Calculated properties

* Cu4Ag2Au5 [C2/m]: DFT-r2SCAN reflectance (450 nm) 52 %, reflectance (550 nm) 63 %, reflectance (633 nm) 76 %, reflectance (650 nm) 80 %
* MnNi3 [Cmmm]: DFT-r2SCAN reflectance (450 nm) 56 %, reflectance (550 nm) 55 %, reflectance (633 nm) 58 %, reflectance (650 nm) 59 %